Computed values

Measurements on MgO (Fm-3m) find a bulk modulus of 160 GPa (periclase, single crystal, 298 K, adiabatic). When MgO (magnesium monoxide) (Fm-3m, No. 225) is calculated with HSEsol, the bulk modulus is 173 GPa.